| crystal | symmetry | case | functional | remark | result | experiment |
|---|---|---|---|---|---|---|
| orthorhombic Co$_{2}$IrW | Cmcm, No. 63 | (010) surface, 8.9 Å film | DFT-HSE06 | - | net magnetic moment 0.8 μB per atom | - |
| triclinic Cd$_{2}$Mg$_{2}$STe$_{3}$ | P1, No. 1 | substitutional Bi on the Te site (next to 3 Cd and 1 Mg), 1 in 12 | DFT-HSE06 | - | calculated gap between filled and empty levels 0.688 eV; net spin moment of the cell 1 μB; largest spin moment on one atom 0.289 μB | - |
| cubic BiNa$_{2}$Rb | Fm$\bar{3}$m, No. 225 | - | DFT (LDA) | - | volume 30 Å³ per atom | - |
| tetragonal FeLaSi | P4/nmm, No. 129 | - | DFT-PBEsol | - | lattice constant a 4.048 Å; lattice constant c 7.025 Å; density 6.428 g/cm³; mean distance to the nearest neighbour 2.531 Å; mean distance from La to its 10 nearest neighbours 3.121 Å | a = 4.062, c = 7.179 Å (PbFCl type) |
| tetragonal GaPdMg | I4mm, No. 107 | neutral Pd-on-Ga antisite, 27-atom cell | DFT-r2SCAN | - | density of states within about 0.4 eV of the Fermi level 0.317 states/eV per atom | - |
| monoclinic Sn$_{2}$Ge$_{3}$SSe$_{4}$ | Cm, No. 8 | substitutional Sb on the Sn site (next to 6 Se), 1 in 6 | DFT-r2SCAN | doubtful: it includes the strain energy of another functional's geometry | substitution energy 1.2 eV | - |
| Al$_{4}$CoIr$_{5}$ | - | (110) slab, about 8 Å thick, with Ni for the outermost Co | DFT-PBEsol | - | mean distance to the nearest neighbour 2.527 Å; height between the outermost atoms 6.650 Å; distance from a replaced site to the nearest atom of the rest of the film 2.548 Å | - |
| orthorhombic ZrLi$_{2}$K$_{2}$Te$_{4}$ | C222, No. 21 | substitutional Nb on the Zr site, 1 in 4 | DFT-HSE06 | - | calculated gap between filled and empty levels 1.290 eV; net spin moment of the cell 1 μB; largest spin moment on one atom 0.735 μB | - |
| tetragonal MoTa$_{4}$ | I4/mmm, No. 139 | - | HSEsol | - | density of states within about 0.2 eV of the Fermi level 0.938 states/eV per atom | - |
| TaRh5Ga4 | P4/mmm | - | HSEsol | - | density of states within about 0.4 eV of the Fermi level 0.247 states/eV per atom | - |
| CoCuInBi | Pmc21 | (110) surface, 12.9 Å film | DFT-r2SCAN | - | work function 4.3 eV | - |
| monoclinic Sn$_{4}$Au$_{2}$Ni | C2/m, No. 12 | - | DFT-PBEsol | - | volume 21 Å³ per atom | - |
| tetragonal Pd$_{14}$MgSb | P4/mmm, No. 123 | substitutional Pt on the Pd site (site 1 of 5), 1 in 28 | DFT-HSE06 | - | substitution energy 0.0 eV | - |
| cubic CoRuMnSi | F$\bar{4}$3m, No. 216 | neutral Co-on-Ru antisite, 32-atom cell | DFT-PBEsol | - | density of states within about 0.4 eV of the Fermi level 0.543 states/eV per atom; spin polarisation near the Fermi level 83.87 %; net spin moment of the cell 33.01 μB; largest spin moment on one atom 2.963 μB | - |
| Pd5NiGeSi2 | Amm2 | (010) surface, 11.3 Å film | HSE03 | doubtful: it includes the strain energy of another functional's geometry | surface energy 1.4 J/m² | - |
| tetragonal Pt$_{12}$WMg$_{3}$ | P4/mmm, No. 123 | substitutional Sn on the Mg site (site 1 of 2), 1 in 6 | DFT-PBEsol | doubtful | substitution energy 0.4 eV | - |